- SiHF* → SiF* + H* on Si/Ti-terminated Ti<sub>5</sub>Si<sub>3</sub>(0001): harmonic transition-state theory on RPBE//rev-vdW-DF2 (remark: its magnetic state may differ from rev-vdW-DF2's; the program warned about an electronic state; the barrier may be too low, as DFT didn't follow the whole path) log10 of the backward rate constant in s⁻¹ (300 °C, per site at unit coverages) -0.3
- amorphous gallium zinc oxide with an atomic Ga:Zn ratio of 5:1, O atom (bonded to 3 Ga; 3.20 Å from the defect) at an O vacancy (charge 0; the missing O was bonded to 2 Ga and 2 Zn; nearest metals Zn at 1.6 Å, Ga at 1.6 Å, Zn at 2.2 Å, Ga at 2.3 Å and Ga at 3.2 Å): LAK on r2SCAN geometries (remark: such values missed their lab check; a learned potential made the glass; the sign means little, as η is near 1) quadrupole coupling C_Q of ¹⁷O -4.86 MHz